Calculated properties

## orthorhombic CsGaP (No. 71), germanium substitutional on phosphorus (GeP), 1 in 10
PET-OMAD-S (machine-learned potential) results
substitution energy E_sub: 1.29 eV

## MgCuP (P63mc), (11-20) surface, 11.8 Å film
GGA-PBEsol results
remark: doubtful: the cells may differ in a second way, such as a distortion that only some of them made, so their differences needn't come from the stated change
surface formation energy: 0.95 J/m2

## tetragonal Nb₄PtTa₅ (No. 123)
HSE06 hybrid DFT results
remark: doubtful: it includes the strain energy of another functional's geometry
formation energy: -0.17 eV/atom

## trigonal PtSeTe (No. 156), (11-20) face, 9.9 Å film
DFT-LDA results
work function: 5.04 eV

## zinc-blende BeS (F-43m)
MACE-MPA-0 (machine-learned potential) results
volume per atom: 14.4 A^3/atom

## rhombohedral K₃P₂RbZn (No. 160)
GGA-PBEsol results
direction-averaged hole mass mh (harmonic mean): 2.031 mₑ
modulus of rigidity (Hill average): 8.10 GPa
Hill Young's modulus EH: 21.11 GPa
maximum zone-centre vibrational frequency of the computational cell: 412.0 cm^-1
mixing energy relative to K₄ZnP₂ and Rb₄ZnP₂ in the R-3m structure: 2.402 meV atom⁻¹
Poisson's ratio from the Hill-averaged bulk and shear moduli: 0.303

## tetragonal Pt₉ScSn₂ (No. 123), germanium substitutional on tin (GeSn), 1 in 4
r²SCAN+SOC results
remark: doubtful: it includes the strain energy of another functional's geometry
substitution energy E_sub: 0.66 eV

## NaCl-type plutonium monotelluride
mBEEF results
density of electronic states g(E) within roughly 0.2 eV on either side of the Fermi level: 2.660 states/eV per atom
mean Fermi speed: 0.594 10⁵ m/s
spin polarization near EF: 98.33 %
highest spin moment of any atom: 5.713 μB

## hexagonal Ir₃Ru₇ (No. 187), iron substitutional on ruthenium (FeRu) (site 4 of 4), 4.76% Fe
rVV10 results
remark: doubtful
net μ_spin per cell: 1.22 μB

## orthorhombic Cd₄Hg₂S₃Se₃ (No. 25)
HSE06 hybrid DFT results
calculated largest energy gap near the Fermi level: 1.111 eV
calculated occupied-unoccupied gap: 1.111 eV

## cubic Al₂CNb₃ (No. 213), thallium substitutional on aluminum (TlAl), 1 in 8
MACE-MPA-0+D3(BJ) (machine-learned potential) results
substitution energy E_sub: 1.39 eV

## monoclinic Al₂AsIn₃P₄ (No. 5), (100) face, 4.5 Å film
HSE06 hybrid DFT results
calculated band gap: 1.45 eV

## In2SeS (P63mc), sheet, 4 layers
rVV10 results
IP: 5.66 eV

## orthorhombic AgSeY₂ (No. 63), (001) face, 6.2 Å film
HISS results
work function: 2.97 eV

## rhombohedral Cu₃NiPdSc (No. 160)
r2SCAN meta-GGA results
density of electronic states g(E) within roughly 0.4 eV on either side of the Fermi level: 0.442 states/eV per atom
mixing energy relative to ScPdNi₄ and ScPdCu₄ in the F-43m structure: -13.73 meV atom⁻¹

## trigonal Cu₂LaO₄Y (No. 164)
MACE-MPA-0 (machine-learned potential) results
modulus of rigidity (Hill average): 35.16 GPa
Hill Young's modulus EH: 95.31 GPa
elastic stiffness c11: 162.2 GPa
elastic stiffness c12: 68.59 GPa
elastic stiffness c13: 79.75 GPa
elastic stiffness c33: 223.5 GPa

## cubic Co₃CrS₄ (No. 215)
GGA-PBEsol results
density of electronic states g(E) within roughly 0.4 eV on either side of the Fermi level: 0.945 states/eV per atom

## monoclinic C₃Cr₂Y₂ (No. 12)
r²SCAN+rVV10 results
density of electronic states g(E) within roughly 0.4 eV on either side of the Fermi level: 0.574 states/eV per atom

## CGe₄, slab model of the (11-20) surface, about 7 Å thick ({110} on the underlying cubic axes), with Si for the outermost Ge
HSE06 hybrid DFT results
calculated band gap: 0.00 eV

## cubic FeHfIrTi (No. 216), (110) face, 4.4 Å film
GGA-PBEsol results
average nearest-neighbor distance: 2.459 Å
z_max − z_min of the slab's atomic positions: 2.450 Å
shortest nearest-neighbor distance: 2.397 Å

## VAlO3 (P21/m), (110) surface, 10.4 Å film
r2SCAN meta-GGA results
remark: not the ground state
highest spin moment of any atom: 1.665 μB

## orthorhombic Cd₂MgS₃ (No. 36), (100) face, 6.1 Å film
r²SCAN+D3(BJ) results
IP: 6.49 eV

## Sn3Ge3Si2 (Pm), As substituting for Sn (next to 2 Ge, 1 Si and 1 Sn), 1 in 12
r2SCAN meta-GGA results
substitution energy E_sub: 0.15 eV

## cubic BAs (F-43m), Pd substituting for B, 1 in 27
r2SCAN meta-GGA results
remark: doubtful
net μ_spin per cell: 0.184 μB
highest spin moment of any atom: 0.032 μB

## tetragonal Br₂Cl₄Cs₂Te (No. 139), (101) face, 12.2 Å film
N12-SX results
electron affinity: 3.00 eV

## stannite Cu₂HgSiTe₄ (No. 121), lead substitutional on silicon (PbSi), 1 in 4
DFT-LDA results
remark: doubtful: it includes the strain energy of another functional's geometry
substitution energy E_sub: 0.38 eV

## orthorhombic Ba₃CaSr₂ (No. 65)
r2SCAN meta-GGA results
volume per atom: 57.6 A^3/atom

## tetragonal Mo₃Nb₅ (No. 123), neutral vacancy on the molybdenum sublattice (VMo) (site 2 of 2), 32-atom cell
HISS results
density of electronic states g(E) within roughly 0.4 eV on either side of the Fermi level: 0.729 states/eV per atom

## tetragonal Cu₂LuO₄ (No. 88), neutral copper-on-lutetium antisite defect (CuLu), 28-atom cell, from the pure elements
r2SCAN meta-GGA results
formation enthalpy: 9.47 eV

## tetragonal Ni₂Pu₂Sn (No. 127)
DFT-LDA results
remark: not the ground state
density of electronic states g(E) within roughly 0.2 eV on either side of the Fermi level: 3.186 states/eV per atom
spin polarization near EF: 83.33 %
highest spin moment of any atom: 4.561 μB

## cubic AlCu₂Ti (No. 225)
r2SCAN meta-GGA results
density of electronic states g(E) within roughly 0.2 eV on either side of the Fermi level: 0.393 states/eV per atom
mean Fermi speed: 5.392 10⁵ m/s

## SrPtGa3 (I4mm)
r2SCAN meta-GGA results
density of electronic states g(E) within roughly 0.2 eV on either side of the Fermi level: 0.395 states/eV per atom